Compound & Space group & Theory & Remark & Ti$_6$InGa–Ti$_6$InSn mixing energy (P-6m2 endmembers as reference) [meV atom⁻¹] \\
\hline
hexagonal Ti$_{12}$In$_2$GaSn & P-6m2, hexagonal & PET-MAD-S 1.6 (machine-learned potential) & doubtful: the cell and its end members may not have kept one structure & 1.424 \\